{"formula": "SiO2(101) surface (α-cristobalite) bearing 4.9 OH/nm² as single silanols", "case": "reaction O-CrO2Cl* + H2O → O-CrO2(OH)* + HCl (co-reactant's ligand exchange; following O-H* + CrO2Cl2 → O-CrO2Cl* + HCl; the grafted Cr is bonded to one O of the surface), A = 1.63 nm² per surface cell", "xc": "transition-state theory on RPBE//r2SCAN+rVV10", "remark": "r2SCAN+rVV10 missed its lab check on barriers; this method's largest rise lies between other states", "log10 of the rate constant of crossing the barrier in s⁻¹ (from the adsorbed state, 300 °C)": 5.0, "log10 of the rate constant of crossing the barrier in s⁻¹ (from the adsorbed state, 400 °C)": 6.2}